Calculated properties

Q: What does r2SCAN+U give for NiMoCl6 (space group C2)?
A: The maximum atomic magnetic moment μ_max is 1.66 μ_B, the magnetization is 0.00 T and the lowest energy among non-FM spin configurations, referenced to FM is -15 meV per magnetic atom.

Task: estimate the r2SCAN+rVV10 result for Cs₃Ti₂Cl₉ (space group P6₃/mmc).
Answer: crystallographic density D_x 3.38 g/cc, energy above the lowest-energy combination of other phases -41 meV atom⁻¹ and cohesive energy (E_coh) 3.96 eV per atom

Q: What does r2SCAN+U give for Ni₇V₂O₁₁ (space group P1̄)?
A: The cell volume per atom is 10 Å^3/atom.

Measurements on Na6Si2O7 (phase not stated) find a formation enthalpy of -3583 kJ/mol (298 K).
Task: estimate the a learned potential, on a structure that the potential relaxed and DFT didn't result for Na₆Si₂O₇ (space group P1).
Answer: volume after relaxation with a machine-learning interatomic potential instead of DFT 12.71 Å^3/atom, energy of formation ΔE_f from a machine-learned interatomic potential at the geometry optimized with that potential rather than DFT -2.434 eV per atom and MLIP energy above competing phases (MLIP-relaxed structure, no DFT relaxation) 65 meV atom⁻¹

Q: What does r2SCAN+rVV10 give for NaTl₄O₂I (space group P1̄)?
A: The cell volume per atom is 27 Å^3/atom.

Q: What does r²SCAN give for LaPd₃Pt₂ (space group Amm2)?
A: The calculated energy band gap is 0.0 eV.

Q: What does r²SCAN give for CsYCd3Te5 (space group R3m)?
A: The calculated energy band gap is 1.6 eV.

Task: estimate the r²SCAN result for GdFe₂Co₄Si₂ (space group P4/mmm).
Answer: cell volume per atom 13 Å^3/atom